{"formula": "InGaZnO₄ (amorphous)", "case": "O atom (bonded to 3 In and 1 Ga; 2.92 Å from the defect) at an O vacancy (charge +2; the missing O was bonded to 2 Ga and 1 Zn; nearest metals Ga at 2.3 Å, Zn at 2.6 Å, Ga at 3.0 Å, Ga at 3.4 Å and Zn at 3.4 Å)", "xc": "LAK on r2SCAN geometries", "remark": "such values missed their lab check; a learned potential made the glass", "NQCC C_Q for ¹⁷O [MHz]": 3.41}